Calculated properties

With finite-field PBEsol, we obtain for those unreacted Si-H bonds that were held in place (9 per cell) around the step GeH4(g) → GeH3* + H* (at two bonded surface atoms (bare Ge and bare Ge)) on otherwise H-covered Si(110) (1.3 nm² cell) (remark: not checked against measurements; each bond is taken as a local mode) an integrated molar absorption coefficient summed over their IR stretching bands (before the step, field normal to the surface) of 65 km/mol.